First-principles data

## Bi1 Ni1 Yb1(210) surface (F-43m)
r2SCAN+rVV10 results
surface energy: 1.30 J/m²

## La2CCl (R-3m), (0001) surface
r2SCAN results
surface energy: 0.57 J/m²

## Ga6 Li1 Ni6(0001) surface (P6/mmm), non-spin-polarized
r2SCAN results
surface energy: 1.41 J/m²

## Bi1 Ca2 Na3 O6(102) surface (Fddd)
r2SCAN results
remark: may be polar
surface energy: 1.00 J/m²

## Ba2 Mg1 P2(150) surface (Cmc21)
r2SCAN+rVV10 results
surface energy: 0.78 J/m²

## As1 Sb3 Te6(0001) surface (R3m)
r2SCAN results
surface energy: 0.05 J/m²

## Cu1 Pt2 Zr1(212) surface (P4/mmm)
r2SCAN results
surface energy: 1.54 J/m²

## HfTc2Sb (Fm-3m), (210) surface
r2SCAN+rVV10 results
surface energy: 2.49 J/m²

## Br6 Na2 Re1(0001) surface (R-3)
r2SCAN+rVV10 results
surface energy: 0.10 J/m²

## In1 Th2 Zn2(010) surface (Cmmm)
r2SCAN results
surface energy: 1.22 J/m²

## ZnInGaSe4 (I-4), (101) surface
r2SCAN+rVV10 results
remark: may be polar
surface energy: 0.60 J/m²

## Ir2Pt (P-3m1), (01-11) surface
r2SCAN+rVV10 results
surface energy: 2.60 J/m²

## Cu1 La1 Si1(10-13) surface (P63/mmc)
r2SCAN results
surface energy: 1.22 J/m²

## Bi1 O1 Y2(110) surface (P4/nmm)
r2SCAN+rVV10 results
surface energy: 1.04 J/m²

## Mn13Fe3 (Amm2), (013) surface
r2SCAN results
surface energy: 1.88 J/m²

## As24 N8 Ru1 Sn15 Zn16(101) surface (P1)
r2SCAN results
surface energy: 0.71 J/m²